[PBEsol] clean Si(001)-2×1, band of the antisymmetric C-H stretch of CH3 bonded to Si (2 modes per cell) at the reacting site after the step SiH3CH3(g) → SiH2CH3* + H* (at the two atoms of one dimer (bare Si and bare Si)), 2.4 nm² cell (remark: not checked against measurements; the product may have lower forms): absolute IR intensity A per cell (E-field perpendicular to the surface) = 1.2 km/mol
[rev-vdW-DF2] α-cristobalite SiO₂(101) surface with 4.9 single silanol groups per nm², band of the antisymmetric Hf-O stretch of O bonded to C and Hf (one mode per cell) at the reacting site after the step O-H* + Hf(OMe)4 → O-Hf(OMe)3* + MeOH, slab model with a cell area of 1.6 nm² (remark: not checked against measurements; the product may have lower forms; less sure, as it couples to atoms that were held): absolute IR intensity A per cell (E-field perpendicular to the surface) = 3.4 km/mol